DFT results

GGA-PBE gives YTiSO₆ (P312) (lattice parameters set to LaTiSO₆ values) a mean distance to the nearest neighbour of 1.904 Å and a mean distance from the Y site to its 6 nearest neighbours of 2.400 Å.
GGA-PBEsol predicts that Cu3AsS4 (Pmn21) (+1.5% biaxial strain in the (001) plane, other dimensions held) has a mean distance to the nearest neighbour of 2.269 Å, a shortest distance from Cu to its first shell of neighbours of 2.265 Å and a longest distance from Cu to its first shell of neighbours of 2.305 Å.
GGA-PBEsol predicts that Ba₂ZrSnO₆ (C2/m) (lattice parameters set to Pb₂ZrSnO₆ values) has a mean distance to the nearest neighbour of 2.229 Å and a mean distance from the Ba site to its 5 nearest neighbours of 2.912 Å.
GGA-PBEsol predicts that cubic BAs (F-43m) (+2.25% shear strain between [001] and [110]) has a mean distance to the nearest neighbour of 2.055 Å, a shortest distance from As to its first shell of neighbours of 2.055 Å and a longest distance from As to its first shell of neighbours of 2.083 Å.
GGA-PBEsol gives W₂MoSi₆ (C2/m) (+1.5% (001) biaxial strain, out-of-plane dimension fixed) a mean distance to the nearest neighbour of 2.614 Å, a shortest distance from Mo to its first shell of neighbours of 2.619 Å and a longest distance from Mo to its first shell of neighbours of 2.659 Å.
GGA-PBEsol predicts that a sheet of TeMoO6 (on the lattice of WMoO6) has a mean distance to the nearest neighbour of 1.817 Å, a height between the outermost atoms of 6.426 Å and a mean distance from the Te site to its 5 nearest neighbours of 1.930 Å.
r²SCAN gives a nanosheet of tin dioxide (lattice parameters set to PtO₂ values) a mean distance to the nearest neighbour of 2.076 Å, a height between the outermost atoms of 2.055 Å and a mean distance from the Sn site to its 6 nearest neighbours of 2.076 Å.
GGA-PBEsol predicts that BaSnTe₂ (R-3m) (lattice parameters set to BaHgTe₂ values) has a mean distance to the nearest neighbour of 3.213 Å and a mean distance from the Sn site to its 6 nearest neighbours of 3.162 Å.
GGA-PBE predicts that Y₂ScInN₄ (I-4m2) (+4.5% (001) biaxial strain, out-of-plane dimension fixed) has a mean distance to the nearest neighbour of 2.342 Å, a shortest distance from N to its first shell of neighbours of 2.270 Å and a longest distance from N to its first shell of neighbours of 2.506 Å.
GGA-PBE predicts that Fe2PtNi (P2/m) (+1.5% biaxial strain in the (001) plane, other dimensions held) has a mean distance to the nearest neighbour of 2.638 Å, a shortest distance from Fe to its first shell of neighbours of 2.638 Å and a longest distance from Fe to its first shell of neighbours of 2.703 Å.
r²SCAN gives a nanosheet of arsenic telluride (strained +4.8% along both in-plane axes) a mean distance to the nearest neighbour of 2.697 Å, a height between the outermost atoms of 5.811 Å, a shortest distance from As to its first shell of neighbours of 2.595 Å and a longest distance from As to its first shell of neighbours of 2.998 Å.
GGA-PBE gives lithium nickel vanadate (Cmcm) (+1.8% [010]/[100] shear strain) a mean distance to the nearest neighbour of 1.799 Å, a shortest distance from V to its first shell of neighbours of 1.698 Å and a longest distance from V to its first shell of neighbours of 1.780 Å.
GGA-PBEsol gives Sn₂GeSiO₈ (Pmmm) (+3% [010]/[100] shear strain) a mean distance to the nearest neighbour of 1.903 Å, a shortest distance from O to its first shell of neighbours of 1.812 Å and a longest distance from O to its first shell of neighbours of 2.064 Å.
GGA-PBEsol predicts that ordered AlP₀.₅As₀.₅ (R3m) (+3% (0001) biaxial strain, out-of-plane dimension fixed) has a mean distance to the nearest neighbour of 2.432 Å, a shortest distance from P to its first shell of neighbours of 2.394 Å and a longest distance from P to its first shell of neighbours of 2.455 Å.
GGA-PBEsol predicts that In₂GaP₃ (I-4m2) (-3% (001) biaxial strain, out-of-plane dimension fixed) has a mean distance to the nearest neighbour of 2.409 Å, a shortest distance from In to its first shell of neighbours of 2.477 Å and a longest distance from In to its first shell of neighbours of 2.485 Å.
GGA-PBE gives In₄Ga₃AlN₈ (Pm) (+3% [001]/[010] shear strain) a mean distance to the nearest neighbour of 2.011 Å, a shortest distance from In to its first shell of neighbours of 2.109 Å and a longest distance from In to its first shell of neighbours of 2.240 Å.